Compound  Case  Method  Remark  Transition level above valence band of monolayer WS2 (+1/0) [eV]
O vacancy near the interface of amorphous HfO2 on monolayer WS2  site in the amorphous HfO2 film, 5.2 Å off interface 1, CN = 4 (Hf)  HISS  one site in one model; one charge is only metastable; the same calculation in HSE06 missed its lab check  2.33